First-principles data

At the r2SCAN+rVV10 level, lone vanadium atom on a free-standing one-layer 1H-MoS<sub>2</sub> membrane with a small pore of two neighbouring missing S columns (remark: this method missed its lab check) shows a depth of the deepest binding site below the free-atom energy (positive if bound) of 4.68 eV, a penetration transition-state energy vs. free atom of -3.01 eV, an energy relative to bulk V at its deepest site of 0.24 eV, an E<sub>f</sub> of the penetration transition state (μ_V = bulk V) of 1.90 eV, a ΔE at the most stable site, relative to an adatom on the defect-free sheet of -2.24 eV and an energy relative to an adatom on the pristine sheet at the transition state for passing through of -0.57 eV.

At the PBEsol on rescaled r2SCAN geometries level, the Ti-Ti pair (Ti on Cu's site) in Cu in Fm-3m (cell with 108 lattice sites, actual separation 3.56 Å, nominal site separation 3.57 Å, 4 mutual host neighbours) (remark: the same calculation in r2SCAN missed its lab check on indium's pairs in Cu and Ag; the interaction reaches far, so further shells and periodic images may matter) shows a binding energy (positive for attraction) of 0.049 eV.

At the HSE06+rVV10 on r2SCAN+rVV10 geometries level, one Pb atom on free-standing monolayer 1H-WS2 with two S vacancies, one in each face and as close as they can be (remark: the same calculation in r2SCAN+rVV10 missed its lab check) shows a depth of the deepest binding site below the free-atom energy (positive if bound) of 2.99 eV, a penetration transition-state energy vs. free atom of 1.95 eV, a ΔE at the most stable site, relative to an adatom on the defect-free sheet of -2.05 eV and an energy relative to an adatom on the pristine sheet at the transition state for passing through of 2.90 eV.

According to RPBE on r2SCAN+rVV10 geometries, Ta on free-standing 1L h-BN with a V_B whose 3 under-coordinated rim atoms are replaced by O (remark: the same calculation in r2SCAN+rVV10 missed its lab check) has a depth of the deepest binding site below the free-atom energy (positive if bound) of 1.75 eV, a penetration transition-state energy vs. free atom of 0.29 eV, a ΔE at the most stable site, relative to an adatom on the defect-free sheet of -1.65 eV and an energy relative to an adatom on the pristine sheet at the transition state for passing through of 0.39 eV.

At the HSE06+rVV10 on r2SCAN+rVV10 geometries level, one In atom on free-standing monolayer 1H-WSe2 with two neighbouring empty Se columns (remark: the same calculation in r2SCAN+rVV10 missed its lab check) shows a depth of the deepest binding site below the free-atom energy (positive if bound) of 2.77 eV and a ΔE at the most stable site, relative to an adatom on the defect-free sheet of -1.89 eV.

At the RPBE on r2SCAN+rVV10 geometries level, single Fe atom on suspended graphene with a one-ring pore (six C atoms removed) and N substituted at its 6 rim sites (remark: the same calculation in r2SCAN+rVV10 missed its lab check) shows a depth of the deepest binding site below the free-atom energy (positive if bound) of 3.75 eV and a ΔE at the most stable site, relative to an adatom on the defect-free sheet of -3.77 eV.

According to rev-vdW-DF2 on r2SCAN+rVV10 geometries, one palladium atom on free-standing monolayer 1H-MoTe<sub>2</sub> with one molybdenum vacancy (remark: the same calculation in r2SCAN+rVV10 missed its lab check) has a depth of the deepest binding site below the free-atom energy (positive if bound) of 5.67 eV, a penetration transition-state energy vs. free atom of -3.16 eV, a ΔE at the most stable site, relative to an adatom on the defect-free sheet of -3.14 eV and an energy relative to an adatom on the pristine sheet at the transition state for passing through of -0.63 eV.

At the HSE06+rVV10 on r2SCAN+rVV10 geometries level, one Cu atom on free-standing monolayer 1H-MoS2 with one S vacancy in the upper face, at 6% biaxial tension (remark: the same calculation in r2SCAN+rVV10 missed its lab check) shows a depth of the deepest binding site below the free-atom energy (positive if bound) of 3.07 eV, a penetration transition-state energy vs. free atom of -2.56 eV, a ΔE at the most stable site, relative to an adatom on the defect-free sheet of -0.70 eV and an energy relative to an adatom on the pristine sheet at the transition state for passing through of -0.19 eV.

At the rev-vdW-DF2 on r2SCAN+rVV10 geometries level, Mn single atom + V_Te(top) + V_Te(bottom), same column, in free-standing 1H-MoTe<sub>2</sub> monolayer (remark: the same calculation in r2SCAN+rVV10 missed its lab check) shows a depth of the deepest binding site below the free-atom energy (positive if bound) of 2.91 eV, a penetration transition-state energy vs. free atom of -2.05 eV, a ΔE at the most stable site, relative to an adatom on the defect-free sheet of -2.34 eV and an energy relative to an adatom on the pristine sheet at the transition state for passing through of -1.48 eV.

According to RPBE on r2SCAN+rVV10 geometries, one Au atom on a substrate-free 1H-WS<sub>2</sub> single layer with an isolated S vacancy in the upper atomic plane of S (remark: the same calculation in r2SCAN+rVV10 missed its lab check) has a depth of the deepest binding site below the free-atom energy (positive if bound) of 1.58 eV, a penetration transition-state energy vs. free atom of 5.27 eV, a ΔE at the most stable site, relative to an adatom on the defect-free sheet of -1.33 eV and an energy relative to an adatom on the pristine sheet at the transition state for passing through of 5.53 eV.

At the HSE06+rVV10 on r2SCAN+rVV10 geometries level, lone antimony atom on a free-standing one-layer 1H-MoS<sub>2</sub> membrane with a small pore of two neighbouring missing S columns (remark: the same calculation in r2SCAN+rVV10 missed its lab check) shows a depth of the deepest binding site below the free-atom energy (positive if bound) of 3.84 eV, a penetration transition-state energy vs. free atom of -1.79 eV, a ΔE at the most stable site, relative to an adatom on the defect-free sheet of -3.53 eV and an energy relative to an adatom on the pristine sheet at the transition state for passing through of -1.49 eV.

According to PBEsol on rescaled r2SCAN geometries, the Al-Al pair (Al on Ru's site) in Ru in P6<sub>3</sub>/mmc (cell with 96 lattice sites, actual separation 2.79 Å, nominal site separation 2.71 Å, 4 mutual host neighbours) (remark: the same calculation in r2SCAN missed its lab check on indium's pairs in Cu and Ag; the interaction reaches far, so further shells and periodic images may matter; may not be converged with the k-mesh) has a binding energy (positive for attraction) of -0.030 eV.

According to RPBE on r2SCAN+rVV10 geometries, one Ag atom on free-standing monolayer 1H-WS2 with two S vacancies, one in each face and as close as they can be (remark: the same calculation in r2SCAN+rVV10 missed its lab check) has a depth of the deepest binding site below the free-atom energy (positive if bound) of 1.11 eV, a penetration transition-state energy vs. free atom of 4.44 eV, a ΔE at the most stable site, relative to an adatom on the defect-free sheet of -1.08 eV and an energy relative to an adatom on the pristine sheet at the transition state for passing through of 4.47 eV.

At the r2SCAN level, the Al-O pair (Al on Ir's site and O off-centre on a vacant Ir site) in Ir in Fm-3m (supercell of 108 sites, pair distance 1.79 Å, ideal sites 2.72 Å apart, no shared host neighbours, O with 2 neighbouring Ir) (remark: this method missed its lab check on indium's pairs in Cu and Ag; may include binding to the vacancy beside O) shows a binding energy (positive for attraction) of 0.940 eV.

At the r2SCAN level, the Ru-Ru pair (Ru on Al's site) in Al in Fm-3m (cell with 108 lattice sites, actual separation 4.03 Å, nominal site separation 3.99 Å, 4 mutual host neighbours) (remark: this method missed its lab check on indium's pairs in Cu and Ag; the interaction reaches far, so further shells and periodic images may matter; may not be converged with the k-mesh) shows a binding energy (positive for attraction) of 0.015 eV.

At the HSE06+rVV10 on r2SCAN+rVV10 geometries level, one Ti atom on free-standing monolayer 1H-MoS2 with two S vacancies, one in each face and as close as they can be, at 4% biaxial tension (remark: the same calculation in r2SCAN+rVV10 missed its lab check) shows a depth of the deepest binding site below the free-atom energy (positive if bound) of 5.51 eV, a penetration transition-state energy vs. free atom of -3.78 eV, a ΔE at the most stable site, relative to an adatom on the defect-free sheet of -2.38 eV and an energy relative to an adatom on the pristine sheet at the transition state for passing through of -0.65 eV.

At the rev-vdW-DF2 on r2SCAN+rVV10 geometries level, one Al atom on free-standing monolayer GaS with one S vacancy in the upper face (remark: the same calculation in r2SCAN+rVV10 missed its lab check; a lower state that displaces an atom of the sheet isn't counted) shows a depth of the deepest binding site below the free-atom energy (positive if bound) of 1.77 eV and a ΔE at the most stable site, relative to an adatom on the defect-free sheet of -0.77 eV.

According to RPBE on r2SCAN+rVV10 geometries, Ru adatom on freestanding 1H-MoS<sub>2</sub> (monolayer) with a triple S-column vacancy around one ring (remark: the same calculation in r2SCAN+rVV10 missed its lab check) has a depth of the deepest binding site below the free-atom energy (positive if bound) of 5.33 eV, a penetration transition-state energy vs. free atom of -4.06 eV, a ΔE at the most stable site, relative to an adatom on the defect-free sheet of -3.07 eV and an energy relative to an adatom on the pristine sheet at the transition state for passing through of -1.80 eV.

At the HSE06+rVV10 on r2SCAN+rVV10 geometries level, single W atom on freestanding graphene containing a C monovacancy at 2% biaxial tension (remark: the same calculation in r2SCAN+rVV10 missed its lab check) shows a depth of the deepest binding site below the free-atom energy (positive if bound) of 9.21 eV, a penetration transition-state energy vs. free atom of -5.62 eV, a ΔE at the most stable site, relative to an adatom on the defect-free sheet of -8.54 eV and an energy relative to an adatom on the pristine sheet at the transition state for passing through of -4.95 eV.

According to rev-vdW-DF2 on r2SCAN+rVV10 geometries, one Zr atom on free-standing graphene with a four-atom hole (one C and its three neighbours) whose 6 rim atoms each carry one H (remark: the same calculation in r2SCAN+rVV10 missed its lab check) has a depth of the deepest binding site below the free-atom energy (positive if bound) of 4.13 eV, a penetration transition-state energy vs. free atom of -3.77 eV, a ΔE at the most stable site, relative to an adatom on the defect-free sheet of -1.97 eV and an energy relative to an adatom on the pristine sheet at the transition state for passing through of -1.62 eV.

At the HSE06+rVV10 on r2SCAN+rVV10 geometries level, one Mn atom on free-standing monolayer 1H-MoSe2 with one Se vacancy in the upper face (remark: the same calculation in r2SCAN+rVV10 missed its lab check) shows a depth of the deepest binding site below the free-atom energy (positive if bound) of 3.41 eV, a penetration transition-state energy vs. free atom of 0.52 eV, a ΔE at the most stable site, relative to an adatom on the defect-free sheet of -2.74 eV and an energy relative to an adatom on the pristine sheet at the transition state for passing through of 1.20 eV.

According to r2SCAN+rVV10, one Ta atom on free-standing monolayer 1H-WS2 with O in place of one S of the upper face (remark: this method missed its lab check; a lower state that displaces an atom of the sheet isn't counted) has a depth of the deepest binding site below the free-atom energy (positive if bound) of 3.55 eV, an energy relative to bulk Ta at its deepest site of 4.75 eV and a ΔE at the most stable site, relative to an adatom on the defect-free sheet of -1.20 eV.

At the HSE06+rVV10 on r2SCAN+rVV10 geometries level, one W atom on a free-standing pristine HfSe<sub>2</sub> monolayer with the octahedral 1T structure (remark: the same calculation in r2SCAN+rVV10 missed its lab check; may not be converged) shows a depth of the deepest binding site below the free-atom energy (positive if bound) of 4.05 eV and a penetration transition-state energy vs. free atom of -2.31 eV.

According to r2SCAN+rVV10, one Cu atom on free-standing pristine graphene, at 4% biaxial tension (remark: this method missed its lab check) has a depth of the deepest binding site below the free-atom energy (positive if bound) of 0.78 eV, a penetration transition-state energy vs. free atom of 5.95 eV, an energy relative to bulk Cu at its deepest site of 3.36 eV and an E<sub>f</sub> of the penetration transition state (μ_Cu = bulk Cu) of 10.08 eV.